Simulation summary

According to isotropic Eliashberg theory in r²SCAN, Ti4GeN3 in P6_3/mmc has a superconducting temperature by isotropic Eliashberg theory of 3.7 K.

According to isotropic Eliashberg theory in PBEsol, PdGe2 in Pnnm has a superconducting temperature by isotropic Eliashberg theory of 0.5 K.

According to isotropic Eliashberg theory in r²SCAN, Ca2Pt3Sn5 in Cmc21 has a superconducting temperature by isotropic Eliashberg theory of 0.0 K.

At the isotropic Eliashberg theory in r²SCAN level, Ni5ZrB2 in Immm shows a superconducting temperature by isotropic Eliashberg theory of 0.0 K.

According to isotropic Eliashberg theory in r²SCAN, Au7Pd3Li2 in Fmmm has a superconducting temperature by isotropic Eliashberg theory of 0.0 K.

According to isotropic Eliashberg theory in r²SCAN, NbHf3C2N2 in R-3m has a superconducting temperature by isotropic Eliashberg theory of 8.2 K.

At the isotropic Eliashberg theory in r²SCAN level, D022 Ga3Hf shows a superconducting temperature by isotropic Eliashberg theory of 0.0 K.

According to isotropic Eliashberg theory in PBEsol, ZnZr3S in Cmcm has a superconducting temperature by isotropic Eliashberg theory of 2.6 K.

According to isotropic Eliashberg theory in PBEsol, Mo2Ti2C3 in C2/m has a superconducting temperature by isotropic Eliashberg theory of 0.0 K.

According to isotropic Eliashberg theory in PBEsol, Hf4ZrN5 in R3m has a superconducting temperature by isotropic Eliashberg theory of 10.4 K.

At the isotropic Eliashberg theory in r²SCAN level, Nb3B4 in Immm shows a superconducting temperature by isotropic Eliashberg theory of 0.2 K.

According to isotropic Eliashberg theory in r²SCAN, RuNi3Si2 in P2_1/m (spin-orbit: if heavy) has a superconducting temperature by isotropic Eliashberg theory of 0.0 K.